tetragonal Rh5VMg2B2 in P4/mbm, tetragonal, neutral Rh vacancy defect (Va_Rh) (14-fold site), 40-atom cell, μ_i = μ_i(pure element); r2SCAN+D3(BJ)-ATM (remark: doubtful: it includes the strain energy of another functional's geometry); E_form 2.8 eV
Ga4Al2As3Sb3 in P3m1, neutral Al vacancy (next to 3 As and 1 Sb), 36-atom cell, from the pure elements; DFT (r2SCAN) (remark: doubtful); E_form 3.6 eV
orthorhombic LaLiGe2 in Pnma, orthorhombic, neutral La vacancy defect (VLa), 32-atom cell, μ_i = μ_i(pure element); DFT (PBEsol); E_form 3.7 eV
tetragonal SnPd4BaP2 in P4/mmm, tetragonal, neutral antisite Pd on the Sn sublattice (PdSn), 32-atom cell, μ_i = μ_i(pure element); DFT (r2SCAN); E_form 1.6 eV